When tricarbonyl(trimethylenemethane)ruthenium adsorbed on a full inhibitor layer of butylphosphonic acid (bound by BuPO3H2 → PC4H10O3* + ½ H2; 5.7 per nm²), less one molecule per cell, on clean Ru(0001) (surface cell area 1.57 nm², p = 10 Pa) is calculated with transition-state theory on rev-vdW-DF2//r²SCAN+rVV10 (remark: not checked against measurements; the reference layer relaxed to a lower form; with estimated vibrations), the log₁₀ of the equilibrium fractional surface coverage of the undissociated molecule at 250 °C, reactions excluded is -11.0.